DFT results

optB88-vdW//rev-vdW-DF2 run on H transfer from adsorbed cyclo[CH2CH2CH2CHCHCH] to the Mo(321) surface to form adsorbed chd, chd: 1,3-cyclohexadiene (remark: the same calculation in rev-vdW-DF2 missed its lab check) finished: activation barrier from the adsorbed reactant = 0.47 eV
TASK run on F interstitial near the amorphous HfO2/amorphous InGa3Zn2O8 interface, defect bonded to 1 Hf and 1 Zn at q = +1 and to 2 Hf and 1 Zn at q = -1, located in amorphous HfO2 0.1 Å from interface 1 (remark: one site in one model; shallow levels aren't counted) finished: stable charge with the Fermi level at the VBM of amorphous InGa3Zn2O8 = 0.00 e, stable charge with the Fermi level at the CBM of amorphous InGa3Zn2O8 = -1 e
HSE06 ΔSCF on r2SCAN geometries run on amorphous Ga2O3, O atom (neighbours Ga at 1.83 Å (which has 4 O), Ga at 1.91 Å (5 O), Ga at 1.93 Å (6 O)), undefected host, quenched structure no. 2 (remark: not checked against measurements; a learned potential made the glass) finished: core-level O 1s binding-energy shift (relative to its element's mean in the defect-free film) = 0.06 eV
HSE06 on r2SCAN geometries run on amorphous In-Ga-Zn oxide (In:Ga:Zn = 2:1:1), O atom (bonded to 2 In and 1 Ga; 2.61 Å from the defect) at interstitial H (charge -1; as H on metal; nearest metals In at 1.8 Å, In at 1.9 Å, Ga at 2.8 Å, In at 3.4 Å and Ga at 3.5 Å) (remark: such values missed their lab check; a learned potential made the glass; usually not the lowest form at this charge; the sign means little, as η is near 1) finished: quadrupole coupling C_Q of ¹⁷O = 5.06 MHz
ωB97M-V//ωB97X-D3(BJ) run on formation of the F⁺ fragment ion from gaseous SnF2(NH2)⁺ by neutral loss of SnF(NH2) (remark: not checked against measurements; a structure keeps a stray imaginary mode) finished: dissociation energy at 0 K = 11.56 eV
scalar-relativistic r2SCAN run on an isolated pair of neutral Lu and W atoms, lowest electronic state found, spin-unrestricted (remark: spin-contaminated, so the true ground state's may differ) finished: net number of unpaired spins (2.2 Å apart) = 3
RPBE run on AlN [P63mc], wurtzite structure, in shear on (10-11) along [-12-10], other stresses relaxed finished: true shear stress (at 1.4% shear strain) = 1.66 GPa, true shear stress (at 3.5% shear strain) = 4.14 GPa, true shear stress (at 7% shear strain) = 8.09 GPa, true shear stress (at 10.5% shear strain) = 11.7 GPa, true shear stress (at 14% shear strain) = 14.9 GPa, true shear stress (at 17.5% shear strain) = 17.6 GPa
rev-vdW-DF2 run on reaction W((CH3)3CN)2(CH3NCH2)(N(CH3)2)* → W((CH3)3CN)2(N(CH3)2)* + CH3NCH2* on Si-terminated tetragonal WSi2(112) (remark: this method puts whole depositions too far uphill; the surface itself rearranges) finished: reaction energy (each species adsorbed separately) = -0.85 eV